ZrTi$_{6}$N$_{7}$ in C2/m by PBEsol => ΔH$_{f}$ -1.93 eV/atom
In$_{2}$GaTl$_{2}$Sb$_{5}$ in Imm2 by LAK (remark: doubtful: it includes the strain energy of another functional's geometry) => ΔH$_{f}$ -0.14 eV/atom
InAl$_{3}$O$_{6}$ in Pm by SevenNet-l3i5 (machine-learned potential) => ΔH$_{f}$ -2.48 eV/atom
BaPSe3 in P21/c by PBE (remark: doubtful: it includes the strain energy of another functional's geometry) => ΔH$_{f}$ -1.01 eV/atom
Sr2PbTiO6 in Fm-3m by rSCAN (remark: doubtful: it includes the strain energy of another functional's geometry) => ΔH$_{f}$ -2.67 eV/atom
barium monoferrite in Cm by PBE+U => ΔH$_{f}$ -2.18 eV/atom
lead metaantimonate in R3 by PBE+D3(BJ) => ΔH$_{f}$ -1.24 eV/atom
RuPdGe in P4/nmm by AM05 (remark: doubtful: it includes the strain energy of another functional's geometry) => ΔH$_{f}$ -0.10 eV/atom
Cu2CdZn2O5 in R3m by MACE-MPA-0 (machine-learned potential) => ΔH$_{f}$ -1.01 eV/atom
Mg$_{4}$CdSnO$_{6}$ in P$\bar{3}$m1 by PBE => ΔH$_{f}$ -1.96 eV/atom
Al2SeS in P63mc by PET-OMat-S+D3(BJ) (machine-learned potential) => ΔH$_{f}$ -0.77 eV/atom
BiSbS$_{3}$ in R3m by r2SCAN (remark: doubtful: it includes the strain energy of another functional's geometry) => ΔH$_{f}$ -0.30 eV/atom
ZrTaN$_{2}$ in P$\bar{6}$m2 by PET-MAD-S 1.6 (machine-learned potential) => ΔH$_{f}$ -1.64 eV/atom
Sr$_{4}$Bi$_{2}$PN in Amm2 by PBEsol (remark: doubtful: it includes the strain energy of another functional's geometry) => ΔH$_{f}$ -0.72 eV/atom
Gd$_{3}$La$_{5}$Ir$_{2}$Pb$_{2}$ in F$\bar{4}$3m by PBE+U => ΔH$_{f}$ -0.52 eV/atom
Sr4Te3Se in Pm-3m by PBEsol => ΔH$_{f}$ -1.79 eV/atom
Mg$_{2}$HfGeO$_{6}$ in R3 by AM05 => ΔH$_{f}$ -2.62 eV/atom
MgY$_{2}$O$_{4}$ in I4/mmm by LDA (remark: doubtful: it includes the strain energy of another functional's geometry) => ΔH$_{f}$ -3.56 eV/atom
CdZn$_{3}$S$_{4}$ in P3m1 by PET-OMat-S+D3(BJ) (machine-learned potential) => ΔH$_{f}$ -0.80 eV/atom
Ir$_{2}$Ni$_{2}$GeSi$_{3}$ in Pm by PET-OMat-S (machine-learned potential) => ΔH$_{f}$ -0.51 eV/atom
CaNi$_{2}$Se$_{4}$ in Fd$\bar{3}$m by PBE => ΔH$_{f}$ -0.49 eV/atom
Ni$_{3}$Al$_{4}$ in C2/m by PBE => ΔH$_{f}$ -0.39 eV/atom
Ta$_{3}$SnO$_{6}$ in P6$_{3}$/mcm by PBE => ΔH$_{f}$ -2.18 eV/atom
Hg$_{5}$S$_{3}$Se$_{2}$ in R3m by r2SCAN (remark: doubtful: it includes the strain energy of another functional's geometry) => ΔH$_{f}$ -0.20 eV/atom